r²SCAN+rVV10 run on Y₄As₃ in R3̄m finished: calculated band gap = 0.00 eV
DFT-r2SCAN run on V₅GaC₂(013) in Immm finished: specific surface energy = 2.63 J m-2
DFT (LDA) run on Zr6CN in P-31c finished: net magnetic moment μ = 0.00 μB per atom
DFT-r2SCAN run on HfNbN in P4/nmm finished: shear modulus of elasticity = 119 GPa, Young's modulus = 302 GPa
r²SCAN+rVV10 run on HgMoN₂ in P6₃mc finished: volume = 12.3 A^3/atom
RPBE run on Nb₂Pd(001) in Fmmm finished: ΔE_C (RPBE) = 0.578 eV, ΔE_CH₃* (RPBE) = 0.31 eV, C adsorption energy minus CH₃ adsorption energy (RPBE) = 0.26 eV
DFT-r2SCAN run on Y6Zn23 in Fm-3m finished: volume = 17.1 A^3/atom
r²SCAN+rVV10 run on Mg₄Te₃Se in Pmm2 finished: volume = 31.4 A^3/atom
DFT-r2SCAN run on Pt₅InGe in P4/mmm finished: volume = 16.4 A^3/atom
r²SCAN+rVV10 run on SrMg(CO3)2 in R-3 finished: volume = 11.3 A^3/atom
DFT-r2SCAN run on BaTiN₂ in P4/nmm finished: lowest antisite pair formation energy = 4.73 eV
r²SCAN+rVV10 run on SnGeTe₂(101̄) in Pm finished: specific surface energy = 0.38 J m-2